Simulation summary

Q: What does r2SCAN meta-GGA give for decohesion at a (0001) layer of zinc atoms substituting for ruthenium in Ru (ruthenium) (P63/mmc) (3.95 Zn per nm² or 1 per 4 primitive cells of the plane, neutral cell, cut between atomic planes 2.13 Å apart, with Zn in the crystal before cleaving) (remark: r2SCAN probably overstates the clean faces' magnetism)?
A: The net Bader charge of zinc is 0.38 e, the d_min(Zn-Ru) is 2.673 angstrom and the elongation along the sheet normal is -0.02 angstrom.

Q: What does optB88-vdW on rev-vdW-DF2 geometries give for an ordered monolayer of the phosphonic acid C8H19O3P (R-PO(OH)2 → RPO3* + H2, R = octyl) on unmodified nickel (111) (3.85 molecules per nm², 1 per cell) (remark: this kind of calculation missed its lab check; such changes were mostly too negative; noisy by about 0.05 eV)?
A: The change in work function after coating (Δφ) is -0.64 eV.

Task: estimate the r2SCAN+rVV10 result for an O atom (bonded to 2 H, and to W of the surface) of intact adsorbed H2O on W(110) (clean surface) (coverage 0.88 per nm²).
Answer: d(O–H) 0.97 angstrom, adsorbate–substrate bond distance d(O–W) 2.26 angstrom and vertical offset Δz from the highest non-H atom of the pre-adsorption surface 2.4 angstrom

Q: What does r2SCAN+rVV10 give for Li/Hf co-substituted AlN in the layered hexagonal phase, kept flat, with cation-site fractions of 4.17% and 8.33%, respectively (stress-free, one quasi-random Al42Hf4Li2N48 cell)?
A: The effective coordination number (ECN) of N is 4.6 and the d_mean(N), bond length is 1.964 angstrom.

Task: estimate the RPBE//rev-vdW-DF2 result for the reaction CH2CHCH* → CHCHCH* + H* on Rh(100) (remark: not checked against measurements).
Answer: reaction energy E_rxn, non-interacting separate adsorbates -0.19 eV

Task: estimate the HSE06 on r2SCAN geometries result for an O atom (bonded to 2 Ga and 1 Zn; 3.06 Å from the defect) at an O vacancy with one H 3.5 Å away (charge -1; as H on metal; the missing O was bonded to 2 Ga and 1 Zn; the metals nearest to the vacant site are Ga at 1.3 Å, Ga at 1.8 Å, Zn at 2.1 Å, Ga at 3.2 Å and Ga at 3.5 Å) in amorphous Ga-Zn oxide (Ga:Zn = 2:1) (remark: such values missed their lab check; a learned potential made the glass; metals trap two of the electrons).
Answer: NQCC C_Q for ¹⁷O 5.64 MHz

Task: estimate the PBEsol ΔSCF on r2SCAN+rVV10 geometries result for a C atom (in C4H10Al; bonded to 2 H, C and Al; one of 2 alike) of the adsorbed product of the step O-H* + AlEt3 → O-AlEt2* + C2H6 on OH-terminated m-ZrO2(001) (7.5 bridging OH nm⁻²) (coverage 0.93 per nm²) (remark: not checked against measurements; the product may have lower forms).
Answer: C 1s core-level shift vs. C bonded to 2 H, C and Al in gas-phase Al(C2H5)3 -1.38 eV

Q: What does HSE06 hybrid DFT give for a Si vacancy with added 3 H near the interface of pseudomorphic Si0.75Ge0.25 on Si(001) (3.4 Å into the Si0.75Ge0.25 from interface 1) (remark: one site in one model; a nearby site is lower; a lower state of another sort isn't counted; not checked against measurements)?
A: The binding energy (positive if bound) relative to 3 separate atoms of interstitial H 8.3 Å into the Si0.75Ge0.25 (Fermi level at the VBM of Si0.75Ge0.25) is 5.31 eV.

Task: estimate the r2SCAN meta-GGA result for an O atom (bonded to 2 In and 1 Zn; 3.94 Å from the defect) at an O vacancy (charge +2; the missing O was bonded to 1 In, 2 Ga and 1 Zn; nearest metals Zn at 2.2 Å, Ga at 2.3 Å, Ga at 2.4 Å, In at 2.5 Å and Zn at 3.4 Å) in a-InGaZnO (In:Ga:Zn = 3:1:2) (remark: not checked against measurements; a learned potential made the glass; without the cell's charged background, about 0.2 eV higher per unit of positive charge; with the core hole its sign may differ).
Answer: ΔEB(O 1s, initial state) with respect to the pristine-film O average -0.40 eV and O 1s BE shift (initial state only, same atom, defective minus pristine) -0.06 eV

Q: What does r2SCAN meta-GGA give for He bound to the Ir vacancy in IrSi (iridium monosilicide) (Pnma) (He next to 6 Si and 4 Ir) (remark: rough, from a coarse k-mesh)?
A: The relaxation volume is -0.5 Å3.

Q: What does r2SCAN meta-GGA give for V(Ge)-O(i) in diamond-cubic germanium (Fd-3m) (net spin 0 μB at charge 0 and 1 μB at charge -1) (remark: depends on the cell's size; such barriers missed their lab check, and real ones can be far lower)?
A: The Marcus activation energy for electron capture by the defect in charge state 0 is 0.20 eV and the Marcus barrier for hole capture in charge state -1 is 0.03 eV.

Task: estimate the r2SCAN+rVV10 result for wurtzite-structure GaN containing 12.5 at.% magnesium and 12.5 at.% tin relative to total cations (stress-free, one quasi-random Ga36Mg6Sn6N48 cell).
Answer: theoretical density 5.862 g/cm³, effective IR-active phonon frequency for E ⊥ c 530 cm⁻¹ and c-axis effective polar phonon wavenumber 500 cm⁻¹

Q: What does r2SCAN ΔSCF on r2SCAN+rVV10 geometries give for a surface Hf atom (bonded to 5 O, and to I of the adsorbate; 0.8 Å below the adsorbate-free surface's top heavy atom) beside reacted TiI4 (split into I3Ti (on Hf and O) and I (on Hf)) on bare monoclinic HfO2(-111) (coverage 0.76 per nm²) (remark: its lab check passed, but had no case like this; other products may be lower; less sure for a transition metal in a compound)?
A: The hafnium 4f7/2 core-electron binding energy shift (ΔCEBE) from the same level in the substrate is -0.16 eV, the ΔBE_initial(Hf 4f7/2) vs. substrate peak is -0.23 eV and the Hf 4f7/2 core-level shift from the substrate line (final-state part only) is 0.07 eV.

Q: What does harmonic transition-state theory on r2SCAN+rVV10//rev-vdW-DF2 give for the reaction COOH* → CO* + OH* on Si-terminated HfSi(210) (axes b < c < a) (remark: the same calculation in rev-vdW-DF2 missed its lab check on barriers)?
A: The log10 of the forward rate constant in s⁻¹ at 200 °C is 10.3, the log10 of the forward rate constant in s⁻¹ at 300 °C is 10.9, the log10 of the forward rate constant in s⁻¹ at 400 °C is 11.2 and the 300 °C reverse rate constant per site at unit coverages, log10(k/s⁻¹) is -0.1.

Q: What does HSE06 on r2SCAN geometries give for an O atom (neighbours Ga at 1.93 Å (which has 4 O), In at 2.04 Å (4 O), In at 2.22 Å (5 O), Zn at 2.23 Å (5 O); 2.28 Å from the defect) at an O vacancy holding one H (charge -1; as H on metal; the missing O was bonded to 1 In, 2 Ga and 1 Zn; nearest metals Ga at 1.8 Å, Ga at 2.2 Å, In at 2.5 Å, Ga at 3.0 Å and Zn at 3.2 Å) in amorphous In-Ga-Zn oxide (In:Ga:Zn = 3:2:1) (remark: such values missed their lab check; a learned potential made the glass; it may ionize in a larger cell; metals trap two of the electrons, and in HSE06 such forms are almost never as stable as charge +1; includes a lasting rearrangement of the glass)?
A: The NQCC C_Q for ¹⁷O is 3.50 MHz and the ηQ is 0.70.

Q: What does HSE06 hybrid DFT give for an N vacancy with added H near the interface of Al2O3 on GaN(0001) (4.1 Å into the GaN from interface 1, the Ga face, (0001), of GaN against Al2O3) (remark: one site in one model; the passivant doesn't stay bonded at the defect; not checked against measurements)?
A: The H binding energy (positive if bound) relative to interstitial H 5.1 Å into GaN, Fermi level at the GaN VBM is -0.27 eV and the H trapping energy relative to the H interstitial 5.1 Å into GaN (positive = bound), EF at the gap center of GaN is 0.70 eV.